formula  space group  case  functional  remark  result
In₂NP  P3m1  P_In× defect (next to 3 N and 1 P), 36-site supercell, all Δμ = 0 relative to the elemental phases  PET-OMAD-S (machine-learned potential)  -  formation enthalpy 1.09 eV
Ta₂AsP  Imm2  V_Ta× defect (next to 4 As and 2 P), 36-site supercell, all Δμ = 0 relative to the elemental phases  PBE  doubtful: it includes the strain energy of another functional's geometry  formation enthalpy 3.27 eV
MgCuZnO₃  P3m1  -  r2SCAN  -  density of states within about 0.2 eV of the Fermi energy 0.406 states/eV per atom; spin polarization around the Fermi energy -91.79 %; largest on-site spin moment 0.630 μ_B
TiVCN(110) surface  P4/mmm  film thickness 4.1 Å  r2SCAN  -  E_vac − E_F 3.20 eV